| crystal | space group | method | remark | result |
|---|---|---|---|---|
| CsIBr2 | P63/mmc | r²SCAN | - | calculated direct gap Eg,dir 2.388 eV |
| Ti3InZn2 | P4/mmm | vdW-DF3-opt1 | doubtful: it includes the strain energy of another functional's geometry | enthalpy of formation -0.2 eV atom⁻¹ |